{"compound": "SrAu5Ga", "space_group": "I-4m2", "method": "r2SCAN", "electric field gradient Vzz at Sr [×10²¹ V/m²]": -1.51, "ηQ(Sr)": 0.00, "magnitude of e²qQ/h at the Sr site [MHz]": 11.2, "maximum strontium nuclear quadrupole resonance (NQR) frequency [MHz]": 1.86, "electric field gradient Vzz at Ga [×10²¹ V/m²]": -4.10, "ηQ(Ga)": 0.00}
{"compound": "C4NbSc2U", "space_group": "P2/m", "method": "r2SCAN", "volume-specific absorption cross-section σ_abs/V of a small sphere in H₂O (400–700 nm) [μm²/μm³]": 12, "volume-specific absorption cross-section σ_abs/V of a small sphere in H₂O (700–1350 nm) [μm²/μm³]": 4.3}
{"compound": "AuCuIn2Te4", "space_group": "I-4", "method": "GW (G0W0@HSE06)", "quasiparticle weight at the valence band maximum": 0.75, "quasiparticle weight at the conduction band minimum": 0.77}
{"compound": "TaPdPt3", "space_group": "C2/c", "method": "r2SCAN", "orbital-resolved DOS at EF for Ta 5d (eV⁻¹ per Ta atom)": 0.73, "orbital-resolved DOS at EF for Pd 4d (eV⁻¹ per Pd atom)": 0.48, "orbital-resolved DOS at EF for Pt 5d (eV⁻¹ per Pt atom)": 0.54}
{"compound": "BaO8P2Zr", "space_group": "P-3", "method": "r2SCAN", "number of 5p electrons per barium atom in filled states": 6.0, "occupied Ba 5p band center relative to the valence band maximum [eV]": -10.23, "number of 4d electrons per zirconium atom in filled states": 1.7, "occupied Zr 4d band center relative to the valence band maximum [eV]": -4.09, "number of 3p electrons per phosphorus atom in filled states": 1.0, "occupied P 3p band center relative to the valence band maximum [eV]": -4.79}
{"compound": "Ba2PdSi3Zn4", "space_group": "P-4m2", "method": "r2SCAN", "real part of the dielectric constant at a wavelength of 633 nm": 9.8, "dielectric loss factor ε″ at 633 nm wavelength": 21}
{"compound": "NiPdUO6", "space_group": "P42nm", "method": "r2SCAN+U shifted to the HSE06 gap", "no(589 nm)": 2.96, "index of refraction along c at a wavelength of 589 nm": 2.98}
{"compound": "tricopper silicide", "space_group": "Cmmm", "method": "r2SCAN", "average Bader charge of Cu [e]": -0.01, "average Bader charge of Si [e]": 0.04}